- barium calcium titanium oxide (BaCaTi2O6) (P4/mmm): rVV10 volume 12.4 Å³ per atom